First-principles data

Q: What does r²SCAN+D3(BJ) give for Li2TeI6 (space group R-3, no. 148)?
A: The lowest zone-center optical phonon frequency (negative if imaginary) is 51.85 cm⁻¹.

Task: estimate the TPSS result for Cs2PbF6 (space group P-3m1) (remark: doubtful: it includes the strain energy of another functional's geometry).
Answer: formation energy per atom -2.5 eV per atom

Task: estimate the MACE-MPA-0 (machine-learned potential) result for In2Al4P3Sb3 (space group P3m1).
Answer: incompressibility 61 GPa

Task: estimate the HSE06 result for PbCdSnS3 (space group P3m1, no. 156).
Answer: formation energy per atom -0.5 eV per atom